Simulation summary

1. TiCoGe2 (P4/nmm, no. 129): DFT-LDA (remark: doubtful: it includes the strain energy of another functional's geometry) formation energy -0.5 eV per atom
2. Cu8In6Sn6BiSb3 (Pm, no. 6): HSE06 hybrid DFT (remark: doubtful: it includes the strain energy of another functional's geometry) formation energy 0.0 eV per atom
3. V3B2 (P4/mbm, no. 127): DFT (PBEsol) formation energy -0.8 eV per atom [lab value: formation enthalpy -303.76 kJ/mol (298 K)]
4. Hg4SrZn3O8 (R-3m): DFT (PBEsol) formation energy -1.0 eV per atom
5. SrNiPb3 (I4mm): r²SCAN+rVV10 (remark: doubtful: it includes the strain energy of another functional's geometry) formation energy -0.3 eV per atom
6. NaTl3Br4 (Cmmm, no. 65): WC formation energy -1.1 eV per atom
7. MgNbZn2 (P4/mmm): mBEEF (remark: doubtful: it includes the strain energy of another functional's geometry) formation energy -0.1 eV per atom
8. PbSnPo2 (R-3m, no. 166): DFT (PBEsol) formation energy -0.2 eV per atom
9. In6TeS2Se3 (Cm, no. 8), 2D sheet, 1L: r²SCAN+D3(BJ) formation energy -0.6 eV per atom
10. Be4Hg2Zn2Te5Se3 (Cm, no. 8): DFT (PBEsol) formation energy -0.3 eV per atom
11. Ba2AuIn3Al4 (P-4m2, no. 115): HSE06 hybrid DFT formation energy -0.4 eV per atom
12. MgBrAt (C2/m, no. 12): optPBE-vdW (remark: doubtful: it includes the strain energy of another functional's geometry) formation energy -1.4 eV per atom
13. Pd2NiTe2 (Ibam, no. 72): BEEF-vdW (remark: doubtful: it includes the strain energy of another functional's geometry) formation energy -0.3 eV per atom
14. MnAu5Ni6 (Pmm2, no. 25): MACE-MPA-0 (machine-learned potential) formation energy 0.1 eV per atom
15. Be3CuSe2Te2 (C2, no. 5): PET-MAD-S 1.6 (machine-learned potential) formation energy -0.5 eV per atom
16. IrNiCuAl (F-43m, no. 216): DFT (PBEsol) formation energy -0.4 eV per atom
17. La2YNi (P4mm, no. 99): DFT (PBEsol) formation energy -0.1 eV per atom
18. Sr2TiSnO6 (Fm-3m, no. 225): SCAN formation energy -3.0 eV per atom
19. Zr4Ni3PdBi4 (Fmm2, no. 42): vdW-DF2 (remark: doubtful: it includes the strain energy of another functional's geometry) formation energy -0.3 eV per atom
20. V5Sn (Cmmm): PET-MAD-S 1.6 (machine-learned potential) formation energy -0.1 eV per atom
21. BiSbO4 (I41/a): TPSS (remark: doubtful: it includes the strain energy of another functional's geometry) formation energy -1.3 eV per atom
22. HfTi3S8 (R-3m, no. 166): r2SCAN meta-GGA formation energy -1.6 eV per atom
23. CaZn (R-3m, no. 166): DFT (PBEsol) formation energy -0.2 eV per atom
24. MoPt3Pd3 (P63/m, no. 176): HSE06 hybrid DFT (remark: doubtful: it includes the strain energy of another functional's geometry) formation energy -0.2 eV per atom
25. Rb2PdBrCl2I (Amm2, no. 38): rVV10 (remark: doubtful: it includes the strain energy of another functional's geometry) formation energy -1.4 eV per atom
26. Li2Y2I5Br3 (Cm): PET-MAD-S 1.6+D3(BJ) (machine-learned potential) formation energy -1.9 eV per atom
27. TiTaMn (I4mm): DFT (PBEsol) formation energy -0.2 eV per atom
28. YTi2Ni9 (R-3m, no. 166): N12 formation energy -0.3 eV per atom
29. YPd2Si2 (I4/mmm, no. 139): HSE06 hybrid DFT (remark: doubtful: it includes the strain energy of another functional's geometry) formation energy -1.1 eV per atom
30. Pb3Hg3SeS5 (Cm, no. 8): MS0 (remark: doubtful: it includes the strain energy of another functional's geometry) formation energy -0.2 eV per atom
31. Ag3I2ClBr6 (C2/m, no. 12): DFT (PBEsol) formation energy -0.3 eV per atom
32. In6GaBi2 (C2/m): HSE06 hybrid DFT (remark: doubtful: it includes the strain energy of another functional's geometry) formation energy 0.0 eV per atom